F_i at the asymmetric 70° GB (10 -6 -4 1)/(8 -6 -2 -9), hcp Ru, number 3 of 79 candidate sites, most stable first, ranked by a machine-learned force field, solute areal density 0.99 nm⁻² by r2SCAN (remark: not checked against measurements) => energy of segregation from the most favorable bulk Ru site (negative for exothermic segregation) -2.83 eV